Calculated properties

Formula & Space group & System & Theory & Result \\
\hline
Hg$_4$SSe$_3$ & P3m1 & - & Stillinger-Weber (force field) & elastic constant C44 18.03 GPa; Poisson's ratio (Hill average) 0.339; longitudinal speed of sound in a polycrystal 3.177 km/s; transverse speed of sound in a polycrystal 1.568 km/s; elastic Debye temperature 174.0 K \\
K$_2$BiRuO$_6$ & Fm-3m & in the unit cell of K$_2$NbRuO$_6$ & PBEsol & elastic constant C44 67.96 GPa; largest spin moment on one atom 1.573 μB; Poisson's ratio (Hill average) 0.278; longitudinal speed of sound in a polycrystal 7.161 km/s; transverse speed of sound in a polycrystal 3.973 km/s; elastic Debye temperature 575.3 K \\